DFT results

A Cl(Se) center (next to 1 Hg and 3 Mg) in orthorhombic ordered Mg0.5Hg0.5Se (Pmn21, no. 31) (1 out of 16) was studied in vdW-DF (remark: doubtful: it includes the strain energy of another functional's geometry), where its substitution energy equals -0.46 eV.

Within LDA, a Fe(Rh) center in tetragonal Co2NbRh (P4/mmm, no. 123) (1 out of 8) (remark: doubtful: it includes the strain energy of another functional's geometry) is found to have a substitution energy of 1.42 eV.